Calculated properties

Q: What does r2SCAN give for W on Zn's site with added H near the interface of amorphous Al2O3 on amorphous InGaZn4O7 (0.0 Å into the amorphous Al2O3 from interface 1) (remark: one site in one model; one charge is only metastable; the glass itself may hold the carrier; the passivant doesn't stay bonded at the defect; includes a wider rearrangement of the stack; its depth differs with its charge; the same calculation in HSE06 missed its lab check)?
A: The Et − Ev (+3/+2), a-InGaZn₄O₇ is 1.64 eV.

Task: estimate the HSE06 result for Ga on Hf's site near the interface of amorphous HfO2 on amorphous InGaZn4O7 (6.0 Å into the amorphous HfO2 from interface 2, at a site bonded to 6 O) (remark: one site in one model; one charge is only metastable; the glass itself may hold the carrier; involves a charge at which the stack's own anions bond to each other; this method missed its lab check).
Answer: Et − Ev (+2/+1), a-InGaZn₄O₇ 0.07 eV, (+2/+1) charge transition level below the CBM of amorphous InGaZn₄O₇ 2.40 eV, Et − Ev (+2/+1), a-HfO₂ -0.08 eV and (+2/+1) charge transition level below the CBM of amorphous HfO₂ 5.63 eV